Hg2Zn2S3Te (R3m), +0.5% biaxial strain in the (11-20) plane by PET-MAD-S 1.6 (machine-learned potential) => volume 25 Å³/atom
SrAu2Ga2 (P4/nmm) by r²SCAN => volume 21 Å³/atom
CrPt2Al (P4/mmm), on the lattice of CrPt2Ga by LDA => electronic DOS in a window of about ±0.4 eV centered on the Fermi energy 0.560 states/eV per atom, maximum spin magnetic moment on a single atom 3.155 Bohr magnetons
C6H8N2O2 (P21/c), at 3 GPa by rVV10 => lowest zone-center optical phonon frequency (negative if imaginary) 66.91 cm-1
Li2SrGeS3Se (Cm), on the lattice of Li2BaGeS3Se by WC => calculated energy gap 2.0 eV
Cu2BiSbS2F4 (Amm2) by B3PW91 => calculated direct band gap 3.503 eV, median of the energy distribution of optical transitions 7.159 eV
Ag2HgPbS2Te2 (C2) by LDA (remark: doubtful: it includes the strain energy of another functional's geometry) => ΔH_f -0.1 eV/atom
NiSi2 (Fm-3m), +0.75% biaxial strain in the (001) plane by SevenNet-l3i5 (machine-learned potential) => total energy per atom referenced to zero strain 0.296 meV per atom, avg. in-plane stress (+ = tension) 0.481 GPa
double perovskite Sr2AlTaO6 (Fm-3m), +2% uniaxial strain along [110] by HSE06 => calculated direct band gap 4.698 eV, median of the energy distribution of optical transitions 10.54 eV
Sc4Tl4Te7Se (R3m) by PET-OMAD-S (machine-learned potential) => lowest zone-center optical phonon frequency (negative if imaginary) 23.81 cm-1
ordered Sr0.5Ca0.5F2 (P4/mmm), -3% biaxial strain in the (001) plane by HSE06 => calculated energy gap 9.1 eV
Al4ZrTiO10 (Amm2) by LDA => calculated direct band gap 3.267 eV